{"formula": "C7H3Br2NO", "sg": "P-1", "xc": "r2SCAN+rVV10", "effective mass of holes in a direction inclined at 3° to [111] [m_0]": 3.9, "effective mass of holes in a direction inclined at 23° to [10−1] [m_0]": 22, "effective mass of holes in a direction inclined at 19° to [1−11] [m_0]": 30}